{"compound": "the gas-phase reaction Al(NH2)3 → Al(NH2)2 + NH2", "method": "a collision-limit estimate on ωB97M(2)//PBE0-D3(BJ)", "remark": "not checked against measurements; a structure keeps a stray imaginary mode", "upper-bound log10 k(p→∞) at 200 °C, with k in s⁻¹": -31.0, "upper-bound log10 k(p→∞) at 300 °C, with k in s⁻¹": -22.4, "upper-bound log10 k(p→∞) at 400 °C, with k in s⁻¹": -16.4}
{"compound": "single gas-phase pair of neutral Cr and Sr atoms", "system": "lowest electronic state found, spin-unrestricted", "method": "scalar-relativistic ωB97M-V", "remark": "unlike r2SCAN's", "Nα − Nβ at R = 1.2 Å": 2, "Nα − Nβ at R = 1.3 Å": 2, "Nα − Nβ at R = 1.4 Å": 2, "Nα − Nβ at R = 1.5 Å": 2, "Nα − Nβ at R = 1.6 Å": 2, "Nα − Nβ at R = 2.2 Å": 6}
{"compound": "gas-phase dissociative electron attachment e⁻ + OEt → HCHO + CH3⁻", "system": "parent molecule: ethoxyl radical", "method": "ωB97M-V//ωB97X-D3(BJ)", "remark": "not checked against measurements; a structure keeps a stray imaginary mode", "thermochemical threshold Eth(0 K) [eV]": 0.56}
{"compound": "a-InGaZnO (In:Ga:Zn = 2:1:2)", "system": "Zn atom (neighbours O at 1.89, 1.91, 1.94 and 2.01 Å; nearest metal Ga at 2.86 Å; 3.48 Å from the defect) at an O vacancy (charge +2; the missing O was bonded to 1 In and 3 Zn; nearest metals Zn at 1.8 Å, Zn at 2.7 Å, In at 3.1 Å, Zn at 3.5 Å and Ga at 3.6 Å)", "method": "HSE06 ΔSCF on r²SCAN geometries", "remark": "not checked against measurements; a learned potential made the glass; includes a lasting rearrangement of the glass; without the cell's charged background, about 0.2 eV higher per unit of positive charge", "Zn 2p core-level binding energy shift relative to the Zn average in the defect-free film [eV]": -0.96}
{"compound": "splitting of surface-bound SiClN(C(CH3)(NCH(CH3)2))(CH(CH3)2) into surface-bound SiCl and N,N'-diisopropylacetamidinate fragments on the Si-terminated (111) face of NiSi2", "system": "iPr-amd: N,N'-diisopropylacetamidinate", "method": "rev-vdW-DF2", "remark": "this method missed its lab check; the barrier may be too low, as DFT didn't follow the whole path", "activation barrier relative to the adsorbed reactant [eV]": 0.72}
{"compound": "IrCp(CO)2 adsorbed on Al/Ir-terminated IrAl(110)", "method": "r²SCAN+rVV10//rev-vdW-DF2", "remark": "the same calculation in rev-vdW-DF2 missed its lab check on binding energies", "free energy of adsorption with harmonic vibrational contributions at 200 °C and 10 Pa [eV]": -1.82, "free energy of adsorption with harmonic vibrational contributions at 300 °C and 10 Pa [eV]": -1.51, "free energy of adsorption with harmonic vibrational contributions at 400 °C and 10 Pa [eV]": -1.22}
{"compound": "e + BeI2 → I + BeI+ + 2e (dissociative ionization, gas phase)", "method": "CCSD(T)//ωB97X-D3(BJ)", "remark": "not checked against measurements", "thermochemical threshold Eth(0 K) [eV]": 12.22}
{"compound": "Cu(100)-supported Bi2 cluster", "system": "lowest form found, unreacted with the surface", "method": "DFT-PBEsol", "remark": "the same calculation in r2SCAN+rVV10 missed its lab check", "per-atom dissociation energy of the supported cluster into isolated adatoms [eV]": 0.12, "energy to remove one atom from the cluster as an isolated adatom [eV]": 0.23, "cohesive energy per atom of the adsorbed cluster, including its bonding to the surface, vs. free atoms (positive = bound) [eV]": 3.78}
{"compound": "gaseous InCl3(py)", "system": "name: trichloro(pyridine)indium", "method": "binary-encounter-Bethe (BEB) theory on Hartree-Fock orbitals with an ωB97M-V threshold", "remark": "not checked against measurements", "Maxwellian electron-impact ionization rate coefficient at Te = 2 eV [m³/s]": 3.9e-16, "Maxwellian electron-impact ionization rate coefficient at Te = 3 eV [m³/s]": 3.8e-15, "Maxwellian electron-impact ionization rate coefficient at Te = 5 eV [m³/s]": 2.8e-14, "Maxwellian electron-impact ionization rate coefficient at Te = 10 eV [m³/s]": 1.5e-13}
{"compound": "amorphous HfO2 with 6.7 OH per nm²", "system": "reaction C3H9OSi* + H2 → C3H10OSi + H* at a full inhibitor layer of (dimethylamino)trimethylsilane (bound by SiMe3(NMe2) + H* → SiC3H9* + C2H7N; 2.5 per nm²), 1.19 nm² cell", "method": "optB88-vdW//r²SCAN+rVV10", "remark": "r2SCAN+rVV10 missed its lab check on layers' densities and losses; one patch of a glass that a learned potential made", "activation energy Ea referenced to the adsorbed state [eV]": 1.75, "transition-state energy relative to the separated reactants [eV]": 1.58, "E(adsorbed products) − E(separated reactants) [eV]": 1.57, "overall reaction energy, separated reactants to separated products [eV]": 2.15, "desorption energy E_des of the gas-phase product [eV]": 0.58}
{"compound": "Ni on the Si site at the (112)[1-10] symmetric tilt grain boundary in C11b MoSi2", "system": "one solute atom per 0.82 nm²", "method": "DFT-PBEsol", "remark": "not checked against measurements", "free-surface minus interface segregation energy per solute atom (Rice-Wang, negative = embrittling), with the most stable site on either fracture surface [eV]": 0.50}
{"compound": "reaction Ru(chd)(CO)3* → Ru(cyclo[CH2CHCHCHCHCH])(CO)3* + H* on Ru/Si-terminated CsCl-type RuSi(110)", "system": "chd: 1,3-cyclohexadiene", "method": "rev-vdW-DF2", "remark": "this method puts whole depositions too far uphill", "ΔE_rxn (species adsorbed separately) [eV]": -1.18}
{"compound": "Ru(cyclo[CCHCHCHCHCH])/Ru(10-11)", "method": "rev-vdW-DF2", "remark": "this method missed its lab check", "formation energy (reference species: Ru(s), CH4(g), H2(g)) [eV]": 5.27}
{"compound": "W(110) (clean surface)", "system": "reaction Mo(CO)6 → Mo(CO)5* + CO* at a full inhibitor layer of butylamine (bound by BuNH2 → C4H10N* + ½ H2; 6.1 per nm²), less one molecule per cell,, 1.48 nm² cell, gas at 10 Pa", "method": "transition-state theory on optB88-vdW//r²SCAN+rVV10", "remark": "not checked against measurements; from a constrained structure, not a true saddle; the inhibitors move aside, over an unknown barrier; the top may be a constrained point on the way into the layer; with estimated vibrations", "activation energy for reaction out of the adsorbed state from the Arrhenius equation at 250 °C [eV]": 3.08, "log10[k(250 °C)/s⁻¹] for the adsorbed precursor state reacting": -19.3, "base-10 logarithm of the reverse rate coefficient in s⁻¹ at 250 °C": -16.1, "log10 of the reaction probability at 250 °C": -31.2}
{"compound": "monolayer MoS2 with 8.6 × 10¹⁴ cm⁻² of adsorbed hydrogen", "system": "reaction 1/2 H2(g) → H(surface), 1.40 nm² cell", "method": "rev-vdW-DF2//r²SCAN+rVV10", "remark": "not checked against measurements; a rebuilt layer, which a real surface needn't reach", "cumulative average reaction energy up to this coverage, starting from zero [eV]": 0.89, "avg. reaction energy, initial coverage 5.7 nm⁻², final coverage as stated [eV]": 0.01}
{"compound": "the gas-phase reaction SnH3(OEt) → SnH2(OEt) + H", "method": "r²SCAN-D4//PBE0-D3(BJ)", "ΔH_diss(298 K) of the bond [kJ/mol]": 294.6}